Computed values

GaN (wurtzite), Mg content 16.7% and Hf content 16.7% of cation sites, σ = 0, single SQS configuration, Ga32Mg8Hf8N48
functional: PBEsol
remark: not checked against measurements
piezoelectrically stiffened longitudinal sound velocity along the c axis: 6.37 km s⁻¹

layer-ordered wurtzite GaN with Sc on 25% of cation sites, all in every second (0001) cation layer, supercell of Ga36Sc12N48, σ_ij = 0 for all components
functional: r²SCAN
remark: not checked against measurements
piezoelectrically stiffened longitudinal sound velocity along the c axis: 7.54 km s⁻¹

wurtzite Al0.75Sc0.25N doped with O (6.25% of anion sites), charge-compensated by cation vacancies (2.08% of cation sites), (0001) thin film under -2% biaxial strain, one quasirandom Al35Sc12N45O3 supercell
functional: r2SCAN+rVV10
remark: not checked against measurements
piezoelectrically stiffened longitudinal sound velocity along the c axis: 9.78 km s⁻¹

wurtzite GaN with Mg on 37.5% of the cation sites and W on 12.5% of the cation sites, stress-free, one quasi-random Ga24Mg18W6N48 cell
functional: HSE06
remark: not checked against measurements
piezoelectrically stiffened longitudinal sound velocity along the c axis: 5.94 km s⁻¹

wurtzite-structure AlN with 16.7% of its cation sites occupied by Sc, (0001) thin film under +3% biaxial strain, one quasirandom Al40Sc8N48 supercell
functional: r2SCAN+rVV10
remark: not checked against measurements
piezoelectrically stiffened longitudinal sound velocity along the c axis: 9.28 km s⁻¹

wurtzite Al0.83Sc0.17N with Y on 12.5% of the cation sites, stress-free, one quasi-random Al34Sc8Y6N48 cell
functional: r²SCAN
piezoelectrically stiffened longitudinal sound velocity along the c axis: 8.68 km s⁻¹

w-Al0.67Sc0.33N with 18.8% Hf and 6.25% compensating vacancies on the cation sublattice, σ = 0, single SQS configuration, Al20Sc16Hf9N48
functional: HSE06
piezoelectrically stiffened longitudinal sound velocity along the c axis: 6.64 km s⁻¹

wurtzite-type AlN, (0001) thin film under +1% biaxial strain
functional: r2SCAN+rVV10
remark: not checked against measurements
piezoelectrically stiffened longitudinal sound velocity along the c axis: 10.97 km s⁻¹

wurtzite-structure ZnS with 16.7% of its cation sites occupied by Ca, σ = 0, single SQS configuration, Zn40Ca8S48
functional: r²SCAN
remark: not checked against measurements
piezoelectrically stiffened longitudinal sound velocity along the c axis: 5.10 km s⁻¹

wurtzite-structure AlN with 25% of its cation sites occupied by Y, σ = 0, single SQS configuration, Al36Y12N48
functional: r²SCAN
piezoelectrically stiffened longitudinal sound velocity along the c axis: 8.67 km s⁻¹

wurtzite-structure AlN with 8.33% of its cation sites occupied by Gd, (0001) thin film under -3% biaxial strain, one quasirandom Al44Gd4N48 supercell
functional: r²SCAN
remark: not checked against measurements
piezoelectrically stiffened longitudinal sound velocity along the c axis: 10.06 km s⁻¹

hexagonal wurtzite AlN with a cation-site Ca fraction of 4.17% and an anion-site O fraction of 4.17%, σ = 0, single SQS configuration, Al46Ca2N46O2
functional: r²SCAN
piezoelectrically stiffened longitudinal sound velocity along the c axis: 10.75 km s⁻¹

wurtzite-structure GaN with 33.3% of its cation sites occupied by Sc, (0001) thin film under -1% biaxial strain, one quasirandom Ga32Sc16N48 supercell
functional: PBEsol
remark: not checked against measurements
piezoelectrically stiffened longitudinal sound velocity along the c axis: 7.12 km s⁻¹

wurtzite-structure ZnO with 25% of its cation sites occupied by Be, (0001) thin film under +3% biaxial strain, one quasirandom Zn36Be12O48 supercell
functional: PBEsol
remark: not checked against measurements
piezoelectrically stiffened longitudinal sound velocity along the c axis: 6.53 km s⁻¹

GaN (wurtzite), Ca content 25% and Ta content 12.5% of cation sites, σ = 0, single SQS configuration, Ga30Ca12Ta6N48
functional: r2SCAN+rVV10
remark: not checked against measurements
piezoelectrically stiffened longitudinal sound velocity along the c axis: 5.21 km s⁻¹

B-doped wurtzite AlN with B on 25% of cation sites, filling adjacent (0001) planes one after another, supercell of Al36B12N48, σ_ij = 0 for all components
functional: r²SCAN
piezoelectrically stiffened longitudinal sound velocity along the c axis: 11.84 km s⁻¹

w-Zn0.67Mg0.33O with 8.33% Y and 4.17% compensating vacancies on the cation sublattice, σ = 0, single SQS configuration, Zn26Mg16Y4O48
functional: PBEsol
remark: not checked against measurements
piezoelectrically stiffened longitudinal sound velocity along the c axis: 6.24 km s⁻¹

GaN (wurtzite), Ca content 25% and Sn content 25% of cation sites, σ = 0, single SQS configuration, Ga24Ca12Sn12N48
functional: HSE06
remark: not checked against measurements
piezoelectrically stiffened longitudinal sound velocity along the c axis: 6.57 km s⁻¹

AlN (wurtzite), Ca content 8.33% and Si content 8.33% of cation sites, (0001) thin film under -2% biaxial strain, one quasirandom Al40Ca4Si4N48 supercell
functional: r2SCAN+rVV10
remark: not checked against measurements
piezoelectrically stiffened longitudinal sound velocity along the c axis: 10.89 km s⁻¹

wurtzite-structure AlN with 16.7% of its cation sites occupied by Y, (0001) thin film under -3% biaxial strain, one quasirandom Al40Y8N48 supercell
functional: r²SCAN
remark: not checked against measurements
piezoelectrically stiffened longitudinal sound velocity along the c axis: 9.72 km s⁻¹

hexagonal wurtzite Al0.67Sc0.33N with a cation-site Ti fraction of 2.08% and an anion-site C fraction of 2.08%, σ = 0, single SQS configuration, Al31Sc16TiCN47
functional: r²SCAN
piezoelectrically stiffened longitudinal sound velocity along the c axis: 8.74 km s⁻¹

wurtzite AlN doped with 16.7% B on the cation sites, with the dopants aligned in continuous columns along the c axis, supercell of Al40B8N48, σ_ij = 0 for all components
functional: LDA
piezoelectrically stiffened longitudinal sound velocity along the c axis: 11.02 km s⁻¹

wurtzite Al0.83Sc0.17N with O on 6.25% of the anion sites and compensating vacancies on 2.08% of the cation sites, stress-free, one quasi-random Al39Sc8N45O3 cell
functional: r²SCAN
piezoelectrically stiffened longitudinal sound velocity along the c axis: 9.69 km s⁻¹

wurtzite Al0.75Sc0.25N with Y on 2.08% of the cation sites, stress-free, one quasi-random Al35Sc12YN48 cell
functional: PBEsol
piezoelectrically stiffened longitudinal sound velocity along the c axis: 8.88 km s⁻¹

wurtzite GaN with Ca on 16.7% of the cation sites and Ti on 16.7% of the cation sites, (0001) film at 0% biaxial strain, one quasi-random Ga32Ca8Ti8N48 cell
functional: LDA
remark: not checked against measurements
piezoelectrically stiffened longitudinal sound velocity along the c axis: 7.00 km s⁻¹

AlN (wurtzite), Be content 4.17% and Zr content 4.17% of cation sites, σ = 0, single SQS configuration, Al44Be2Zr2N48
functional: HSE06
piezoelectrically stiffened longitudinal sound velocity along the c axis: 10.57 km s⁻¹

wurtzite AlN with La on 16.7% of the cation sites, stress-free, one quasi-random Al40La8N48 cell
functional: PBEsol
piezoelectrically stiffened longitudinal sound velocity along the c axis: 8.45 km s⁻¹

AlN (wurtzite), Ca content 16.7% and Hf content 16.7% of cation sites, (0001) thin film under +2% biaxial strain, one quasirandom Al32Ca8Hf8N48 supercell
functional: r²SCAN
remark: not checked against measurements
piezoelectrically stiffened longitudinal sound velocity along the c axis: 7.04 km s⁻¹

wurtzite GaN doped with 41.7% Sc on the cation sites, with the dopants aligned in continuous columns along the c axis, supercell of Ga28Sc20N48, σ_ij = 0 for all components
functional: HSE06
remark: not checked against measurements
piezoelectrically stiffened longitudinal sound velocity along the c axis: 7.17 km s⁻¹

w-Al0.75Sc0.25N with 2.08% As on the anion sublattice, σ = 0, single SQS configuration, Al36Sc12N47As
functional: r2SCAN+rVV10
piezoelectrically stiffened longitudinal sound velocity along the c axis: 9.30 km s⁻¹

AlN (wurtzite), Li content 8.33% and Hf content 16.7% of cation sites, σ = 0, single SQS configuration, Al36Hf8Li4N48
functional: r2SCAN+rVV10
piezoelectrically stiffened longitudinal sound velocity along the c axis: 7.73 km s⁻¹

wurtzite-structure GaN with 8.33% of its cation sites occupied by Y, σ = 0, single SQS configuration, Ga44Y4N48
functional: HSE06
remark: not checked against measurements
piezoelectrically stiffened longitudinal sound velocity along the c axis: 7.58 km s⁻¹